DFT results

compound & case & method & remark & result \\
\hline
non-crystalline Ga-Zn oxide of metal composition Ga:Zn = 5:1 & Ga atom (bonded to 5 O at 1.84 to 2.02 Å), defect-free, quenched sample 1 & LAK on r2SCAN geometries & such values missed their lab check; a learned potential made the glass & ⁷¹Ga quadrupole coupling constant (C_Q) -12.0 MHz \\
bare Cu(111) & reaction RuO4 → RuO3* + O* at a full inhibitor layer of pyrrole (bound by pyrrole → C4H4N* + ½ H2; 4.0 per nm²), less one molecule per cell,, 1.48 nm² cell, gas at 10 Pa & transition-state theory on rev-vdW-DF2//r2SCAN+rVV10 & not checked against measurements; with estimated vibrations & Arrhenius E$_a$ of the reaction from the adsorbed state at 250 °C 1.10 eV; log10 k$_{fwd}$ (k$_{fwd}$ in s⁻¹, adsorbed reactant) at 250 °C 2.6; log10(forward TOF / s⁻¹) at 250 °C, without the back reaction 2.6 \\